Simulation summary

Crystal & Space group & Case & Theory & Result \\
\hline
PdPt₂AgO₆ (palladium platinum silver oxide) & Cmmm & +2.4% biaxial strain parallel to (001), zero out-of-plane strain & PBEsol+DMFT & largest lasting moment of a d shell in the paramagnet 0.000 μB; largest instantaneous moment of a d shell 0.845 μB; mass enhancement of the quasiparticles 1.000 \\
ZnPbTeO₆ & P312 & - & PET-OMat-S (machine-learned potential) & shear modulus (Hill average) 59.53 GPa; Young's modulus (Hill average) 151.8 GPa; elastic constant C11 208.7 GPa; elastic constant C12 91.58 GPa; elastic constant C13 69.24 GPa; elastic constant C33 152.8 GPa \\